DFT results

We ran DFT-PBEsol on anti-site disordering in titanium trialuminide in #139 (D0₂₂, long-range order parameter S = 0.50 (S = 1 fully ordered, S = 0 random), ferromagnetic starting moments) (remark: a cell changed shape, which a film might not allow; relaxed without spin) and found that its minimum Ti–Ti nearest-neighbor distance is 2.74 Å, its smallest separation between any titanium atom and its nearest aluminum neighbour is 2.68 Å and its minimum Al–Al nearest-neighbor distance is 2.66 Å.